DFT results

Formula; Case; Theory; Remark; Result
amorphous indium zinc oxide with an atomic In:Zn ratio of 1:1; "O atom (neighbours Zn at 1.94 Å (which has 4 O), Zn at 1.97 Å (4 O), In at 2.13 Å (6 O); 2.43 Å from the defect) at an O vacancy (charge +2; the missing O was bonded to 4 In; nearest metals In at 2.1 Å, In at 2.3 Å, In at 2.3 Å, In at 2.6 Å and Zn at 3.0 Å), 1 eV broadening, energies calibrated against the measured ZnO peak"; r²SCAN with half a core hole; "such values missed their lab check; a learned potential made the glass"; "O K-edge onset energy (σ = 0.25 Mb) 530.82 eV; O K-edge XAS centroid (528–548 eV) 538.30 eV; photon energy of the 1st of 2 absorption maxima at the oxygen K edge 533.2 eV; energy of the 2nd of 2 maxima in the oxygen K-edge X-ray absorption spectrum 538.0 eV"
amorphous In-Ga-Zn oxide (In:Ga:Zn = 5:1:3); "O atom (neighbours Zn at 2.11 Å (which has 4 O), In at 2.12 Å (5 O), Zn at 2.20 Å (5 O), In at 2.32 Å (5 O); 2.54 Å from the defect) at an O vacancy (charge +2; the missing O was bonded to 3 In; nearest metals In at 2.3 Å, In at 2.6 Å, In at 2.6 Å, Zn at 2.9 Å and In at 2.9 Å), 1 eV broadening, energy scale calibrated to ZnO's measured peak"; r²SCAN with half a core hole; "such values missed their lab check; a learned potential made the glass"; "O K-edge onset energy (σ = 0.25 Mb) 530.72 eV; O K-edge XAS centroid (528–548 eV) 538.05 eV; photon energy of the 1st of 2 absorption maxima at the oxygen K edge 534.2 eV; energy of the 2nd of 2 maxima in the oxygen K-edge X-ray absorption spectrum 537.2 eV"
amorphous indium gallium zinc oxide with an atomic ratio of In:Ga:Zn = 2:1:1; random O atom, no defects; r²SCAN with half a core hole; "such values missed their lab check; a learned potential made the glass"; "photon energy at which the O K-edge absorption cross-section rises to 0.25 Mb (mean of the 4 sites where the absorber is bonded to 3 In, 1 eV broadening, calibrated on the experimental ZnO peak) 530.94 eV; site-averaged oxygen K-edge X-ray absorption onset for the 5 atoms bound to 3 indium and 1 zinc (taken at 0.25 Mb after 1 eV broadening and calibration to the experimental peak of ZnO) 531.55 eV; photon energy at which the O K-edge absorption cross-section rises to 0.25 Mb (mean of the 5 sites where the absorber is bonded to 4 In, 1 eV broadening, calibrated on the experimental ZnO peak) 531.33 eV; site-averaged oxygen K-edge X-ray absorption onset for the 3 atoms bound to 1 indium and 2 gallium (taken at 0.25 Mb after 1 eV broadening and calibration to the experimental peak of ZnO) 532.39 eV; E_centroid (O K-edge XAS, 528–548 eV, 1 eV broadening, calibrated to expt. ZnO peak, avg. of 32 sites) 538.62 eV; center of gravity of the O K-edge absorption spectrum between 528 and 548 eV (broadened by 1 eV, calibrated against the measured peak of ZnO, lowest of 32 sites) 538.24 eV"
amorphous indium gallium zinc oxide with an atomic ratio of In:Ga:Zn = 4:1:1; "O atom (neighbours In at 2.05 Å (which has 5 O), In at 2.07 Å (5 O), In at 2.14 Å (4 O); 2.44 Å from the defect) at an O vacancy (charge 0; the missing O was bonded to 4 In; nearest metals In at 1.6 Å, In at 2.0 Å, In at 2.2 Å, In at 2.6 Å and Ga at 3.7 Å), 1 eV broadening, energies calibrated against the measured ZnO peak"; r²SCAN with a full core hole; "such values missed their lab check; a learned potential made the glass; it may ionize in a larger cell"; "O K-edge onset energy (σ = 0.25 Mb) 530.93 eV; O K-edge XAS centroid (528–548 eV) 538.34 eV; photon energy of the 1st of 4 absorption maxima at the oxygen K edge 532.6 eV; energy of the 2nd of 4 maxima in the oxygen K-edge X-ray absorption spectrum 536.0 eV; position of the 3rd of 4 oxygen K-edge X-ray absorption peaks 539.7 eV; position of the 4th of 4 absorption peaks at the O K edge 542.5 eV"
amorphous indium gallium zinc oxide with an atomic ratio of In:Ga:Zn = 1:1:2; "O atom (of a hydroxyl; neighbours Ga at 1.91 Å (which has 4 O), Zn at 2.00 Å (4 O); H at 0.968 Å; 0.97 Å from the defect) at interstitial H (charge +1; as a hydroxyl; nearest metals Ga at 2.4 Å, Zn at 2.5 Å, Ga at 3.2 Å, In at 3.3 Å and In at 3.6 Å), 1 eV broadening, energies calibrated against the measured ZnO peak"; LAK with a full core hole on r²SCAN geometries; "such values missed their lab check; a learned potential made the glass"; "O K-edge onset energy (σ = 0.25 Mb) 533.58 eV; O K-edge XAS centroid (528–548 eV) 539.10 eV; oxygen K-shell absorption peak energy Ep (only peak) 536.1 eV"
InGaZnO4 in the amorphous phase; O atom (neighbours Ga at 1.88 Å (which has 4 O), Zn at 1.95 Å (4 O), Ga at 1.98 Å (4 O), Zn at 2.26 Å (5 O)), quenched, defect-free, sample ID 5, 1 eV broadening applied, energy calibrant: measured ZnO peak; r²SCAN with half a core hole; "such values missed their lab check; a learned potential made the glass"; "O K-edge onset energy (σ = 0.25 Mb) 533.10 eV; O K-edge XAS centroid (528–548 eV) 538.91 eV; oxygen K-shell absorption peak energy Ep (only peak) 537.4 eV"
amorphous indium gallium zinc oxide with an atomic ratio of In:Ga:Zn = 2:2:1; O atom (neighbours Ga at 1.81 Å (which has 4 O), In at 2.01 Å (5 O), Zn at 2.07 Å (4 O)), quenched, defect-free, sample ID 4, 1 eV broadening applied, energy calibrant: measured ZnO peak; r²SCAN with half a core hole; "such values missed their lab check; a learned potential made the glass"; "O K-edge onset energy (σ = 0.25 Mb) 531.34 eV; O K-edge XAS centroid (528–548 eV) 538.81 eV; photon energy of the 1st of 2 absorption maxima at the oxygen K edge 535.3 eV; energy of the 2nd of 2 maxima in the oxygen K-edge X-ray absorption spectrum 537.5 eV"
amorphous In-Zn oxide (In:Zn = 1:3); O atom (neighbours Zn at 1.89 Å (which has 4 O), Zn at 1.93 Å (4 O), Zn at 1.95 Å (4 O), Zn at 1.96 Å (4 O)), defect-free, quenched sample 4, 1 eV broadening, energy scale calibrated to ZnO's measured peak; r²SCAN with half a core hole; "such values missed their lab check; a learned potential made the glass"; "O K-edge onset energy (σ = 0.25 Mb) 531.99 eV; O K-edge XAS centroid (528–548 eV) 539.35 eV; photon energy of the 1st of 4 absorption maxima at the oxygen K edge 535.1 eV; energy of the 2nd of 4 maxima in the oxygen K-edge X-ray absorption spectrum 538.1 eV; position of the 3rd of 4 oxygen K-edge X-ray absorption peaks 543.3 eV; position of the 4th of 4 absorption peaks at the O K edge 547.0 eV"
amorphous indium gallium zinc oxide with an atomic ratio of In:Ga:Zn = 3:1:1; O atom (neighbours Ga at 1.81 Å (which has 5 O), In at 2.13 Å (6 O), In at 2.18 Å (6 O)), quenched, defect-free, sample ID 1, 1 eV broadening applied, energy calibrant: measured ZnO peak; r²SCAN with half a core hole; "such values missed their lab check; a learned potential made the glass"; "O K-edge onset energy (σ = 0.25 Mb) 532.35 eV; O K-edge XAS centroid (528–548 eV) 538.47 eV; photon energy of the 1st of 3 absorption maxima at the oxygen K edge 534.4 eV; energy of the 2nd of 3 maxima in the oxygen K-edge X-ray absorption spectrum 536.0 eV; position of the 3rd of 3 oxygen K-edge X-ray absorption peaks 538.1 eV"
amorphous Ga2O3; "O atom (of a hydroxyl; neighbours Ga at 1.88 Å (which has 4 O), Ga at 2.08 Å (5 O); H at 0.977 Å; 0.98 Å from the defect) at interstitial H (charge +1; as a hydroxyl; nearest metals Ga at 2.4 Å, Ga at 2.5 Å, Ga at 2.5 Å, Ga at 2.7 Å and Ga at 2.8 Å), 1 eV broadening, energy scale calibrated to ZnO's measured peak"; r²SCAN with a full core hole; "such values missed their lab check; a learned potential made the glass"; "O K-edge onset energy (σ = 0.25 Mb) 533.70 eV; O K-edge XAS centroid (528–548 eV) 539.59 eV; oxygen K-shell absorption peak energy Ep (only peak) 538.4 eV"
amorphous indium gallium oxide with an atomic In:Ga ratio of 1:1; O atom (neighbours Ga at 1.89 Å (which has 5 O), Ga at 1.92 Å (4 O), In at 2.26 Å (6 O), In at 2.26 Å (5 O)), quenched, defect-free, sample ID 4, 1 eV broadening applied, energy calibrant: measured ZnO peak; LAK with a full core hole on r²SCAN geometries; "such values missed their lab check; a learned potential made the glass"; "O K-edge onset energy (σ = 0.25 Mb) 532.45 eV; O K-edge XAS centroid (528–548 eV) 538.56 eV; photon energy of the 1st of 3 absorption maxima at the oxygen K edge 533.5 eV; energy of the 2nd of 3 maxima in the oxygen K-edge X-ray absorption spectrum 535.1 eV; position of the 3rd of 3 oxygen K-edge X-ray absorption peaks 537.1 eV"
amorphous In-Ga-Zn oxide (In:Ga:Zn = 5:1:6); O atom (neighbours In at 2.09 Å (which has 5 O), In at 2.19 Å (6 O), In at 2.37 Å (6 O), In at 2.45 Å (6 O)), defect-free, quenched sample 3, 1 eV broadening, energy scale calibrated to ZnO's measured peak; r²SCAN with half a core hole; "such values missed their lab check; a learned potential made the glass"; "O K-edge onset energy (σ = 0.25 Mb) 530.89 eV; O K-edge XAS centroid (528–548 eV) 537.86 eV; photon energy of the 1st of 4 absorption maxima at the oxygen K edge 532.4 eV; energy of the 2nd of 4 maxima in the oxygen K-edge X-ray absorption spectrum 535.5 eV; position of the 3rd of 4 oxygen K-edge X-ray absorption peaks 537.7 eV; position of the 4th of 4 absorption peaks at the O K edge 539.4 eV"